Q: What does RPBE ΔSCF on r2SCAN+rVV10 geometries give for a surface Ni atom (bonded to 9 Ni, and to S of the adsorbate; 0.1 Å above the adsorbate-free surface's top heavy atom; one of 2 alike) beside reacted EtSH (split into C2H5S (on Ni) and H (on Ni)) on clean Ni(111) surface (at a coverage of 1.20/nm²) (remark: its lab check passed, but had no case like this; its calibration, in a metal, may not carry over; other products may be lower; about the mean of a spin-split line)?
A: The binding energy of the Ni 2p3/2 photoemission line (zero at the Fermi level, calibrated using one measured line) is 852.03 eV.

Task: estimate the r2SCAN ΔSCF on r2SCAN+rVV10 geometries result for a surface Ni atom (bonded to 4 Si, and to N of the adsorbate; 0.3 Å above the adsorbate-free surface's top heavy atom) beside reacted Ta(NMe2)5 (split into C8H24N4Ta (on Ni and Si) and C2H6N (on Ni and Si)) on bare NiSi(010), in the setting Pnma, whose b is the shortest axis (coverage 0.44 per nm²) (remark: its lab check passed, but had no case like this; the thin slab distorts; the surface is metastable, as it has a lower form; its calibration, in a metal, may not carry over; other products may be lower).
Answer: binding energy of the Ni 2p3/2 photoemission line (zero at the Fermi level, calibrated using one measured line) 852.82 eV